First-principles data

Formula	Space group	System	Functional	Remark	Result
orthorhombic BRh₂ (001)	Pnnm, #58	4.7 Å film	HSE06	-	work function 5.15 eV
AlCTi₂ MAX phase	P6₃/mmc, #194	Li on the Al site (Li_Al), 1 in 8	r²SCAN	-	density of states N(E) averaged over approximately EF ± 0.4 eV 0.467 states/eV per atom
triclinic Mo₄STe₇	P1, #1	neutral vacancy on the Mo sublattice (V_Mo) (site 2 of 4), 24-atom cell	r2SCAN+rVV10	-	avg. 1NN radial relaxation around the defect (+ outward, − inward) -0.016 Å; max. displacement of host atoms 0.445 Å
PdGeS2Se	C2/m	-	rev-vdW-DF2	-	electron band mass 0.35 mₑ
tetragonal NaORb (100)	P4/nmm, #129	4.0 Å film	HSE06	-	theoretical min. direct gap 1.644 eV
rhombohedral Ge₄PdPt₂ (11-20)	R-3m, #166	9.9 Å film	r2SCAN+SOC	-	density of states N(E) averaged over approximately EF ± 0.2 eV 0.400 states/eV per atom
orthorhombic Ge₂IrNi	Pmc2₁, #26	-	r2SCAN+SOC	-	density of states N(E) averaged over approximately EF ± 0.4 eV 0.304 states/eV per atom
IrGe4	P3121	Mn substituting for Ge (site 1 of 3), 1 in 24	PBEsol	-	density of states N(E) averaged over approximately EF ± 0.4 eV 0.303 states/eV per atom; spin polarization near the Fermi level 2.67 %; total magnetic moment per cell 3.487 μ_B; highest spin magnetic moment among all atomic sites 3.501 μ_B
orthorhombic Ni₇RuSi₁₂	C222, #21	-	mTASK	-	theoretical energy gap 0.00 eV
tetragonal Al₄Co₅Cr	P4/mmm, #123	-	MACE-MPA-0 (machine-learned potential)	-	ΔHf -0.43 eV atom⁻¹
trigonal F₆GaNb	P312, #149	neutral native Ga interstitial (Gaᵢ), 24-atom cell	PBEsol	doubtful: differences from other cells or methods may come from unequal k-meshes, smearings or other settings	highest spin magnetic moment among all atomic sites 0.203 μ_B
monoclinic Ge₆S₃SnTe₄	Cm, #8	neutral vacancy on the Ge sublattice (V_Ge) (3-fold site), 28-atom cell, from the pure elements	WC	doubtful: it includes the strain energy of another functional's geometry	formation enthalpy 0.54 eV